Calculated properties

At the r²SCAN+rVV10 level, a free-standing (111) film of 8 cation layers cut from polar orthorhombic (Pca21) ZrO2 (polar axis c, with 1 × (OH⁻ added on the positive face and H⁺ added on the negative face) per 46 Å² cell) (remark: not checked against measurements; sensitive to the arrangement of H; the k-mesh can miss a band edge) shows an IE (positive polar face) of 6.53 eV, an IE of the P⁻ face of 5.99 eV, an electron affinity (positive polarization face) of 2.55 eV, an Eea (negatively polarised face) of 2.01 eV and a calculated band-gap energy (counting any surface states) of 4.0 eV.
According to HSE06 on r²SCAN+rVV10 geometries, a free-standing (001) slab of monoclinic (P21/c) HfO₂ with 3 cation layers (adsorbate-free) (remark: not checked against measurements; it may have no barrier to the lower form; only metastable; the k-mesh can miss a band edge) has an IE (higher-E_vac face) of 8.10 eV, an ionization potential (IP) at the face with the lower vacuum level of 7.87 eV, a depth of the conduction band minimum below the higher of the two surface vacuum levels of 3.02 eV, an EEA on the low-vacuum-level side of the slab of 2.79 eV and a calculated band-gap energy (counting any surface states) of 5.1 eV.
At the one-shot HSE06 on r²SCAN+rVV10 orbitals and geometries level, a free-standing (111) slab of polar orthorhombic (Pca21) Hf₀.₅Zr₀.₅O₂ with 8 cation layers (polar axis [001], Hf planes alternating with Zr planes, O → 2 F substitution at a coverage of 4 per 45 Å² on each surface) (remark: this method missed its lab check; the k-mesh can miss a band edge) shows an IP (bulk VBM, P⁺ surface) of 8.54 eV and a bulk-referenced ionization potential of the negatively polarized surface of 11.36 eV.